First-principles data

Q: What does GGA-PBEsol give for TlPb2CmTe4 (I4/mmm) (compare: mixture)?
A: The DFT energy gap at the PBEsol level is 0.35 eV.

Task: estimate the r²SCAN result for Li₂GeTeO₆ (R3, #146).
Answer: formation energy from the elements -1.7 eV per atom